DFT-r2SCAN gives CdAl2Bi2 (space group Cmmm) an average DOS within approximately ±0.2 eV of the Fermi level of 0.471 states/eV per atom.
GFN1-xTB (tight binding) gives GeSi5N8 (space group Pm) (biaxial ε_∥ = -2%, (001) plane) a cell volume per atom of 11.3 Å^3/atom.